[AuBr3(H2O)] in aqueous solution, S = 0 state in square-planar geometry by B3LYP-D4/C-PCM with no outer waters → O-H bond distance (most positive H) 0.977 angstrom, zero-point energy 72.2 kJ/mol, number of atoms directly bonded to the gold atom 4
aqueous [FeCl2(OH)(H2O)2], distorted trigonal bipyramidal, sextet by B3LYP-D4/C-PCM with no outer waters → O-H bond distance (most positive H) 0.973 angstrom, zero-point energy 166.8 kJ/mol, number of atoms directly bonded to the iron atom 5
[Pd(C2O4)(H2O)2] in aqueous solution, square planar, singlet, ligand bound by 2 carboxyl O; ligand, in any protonation state: oxalate by B3LYP-D4/C-PCM with no outer waters → O-H bond distance (most positive H) 0.974 angstrom, zero-point energy 202.8 kJ/mol, number of atoms directly bonded to the palladium atom 4
[BiCl(OH)(H2O)4]⁺(aq), pentagonal pyramidal, singlet by B3LYP-D4/C-PCM with no outer waters → O-H bond distance (most positive H) 0.972 angstrom, zero-point energy 287.8 kJ/mol, number of atoms directly bonded to the bismuth atom 6
[In(C6H6O7)(H2O)4]⁺(aq), pentagonal bipyramidal, singlet, ligand bound by 1 alcohol OH and 2 carboxyl O, protonated at carboxyl O and coordinated alcohol O; ligand, in any protonation state: citrate by B3LYP-D4/C-PCM with no outer waters → O-H bond distance (most positive H) 0.973 angstrom, zero-point energy 602.9 kJ/mol, number of atoms directly bonded to the indium atom 7
aqueous [Ru(H2O)6]²⁺, octahedral, singlet by B3LYP-D4/C-PCM with no outer waters → O-H bond distance (most positive H) 0.972 angstrom, zero-point energy 397.6 kJ/mol, ν_sym(Ru–ligand) in the harmonic approximation 395 1/cm, number of atoms directly bonded to the ruthenium atom 6
aqueous [Zr(C3H2O4)(OH)2(H2O)3], distorted pentagonal bipyramidal, singlet, ligand bound by 2 carboxyl O; ligand, in any protonation state: malonate by B3LYP-D4/C-PCM with no outer waters → O-H bond distance (most positive H) 0.971 angstrom, zero-point energy 399.5 kJ/mol, number of atoms directly bonded to the zirconium atom 7
[VCl(H2O)5]⁺(aq), octahedral coordination, spin quartet by B3LYP-D4/C-PCM with no outer waters → O-H bond distance (most positive H) 0.971 angstrom, zero-point energy 322.6 kJ/mol, number of atoms directly bonded to the vanadium atom 6